Calculations on Sn₃Bi₂Sb₆ (space group R3m, rhombohedral) with SCAN yield an average DOS within approximately ±0.4 eV of the Fermi level of 0.411 states/eV per atom.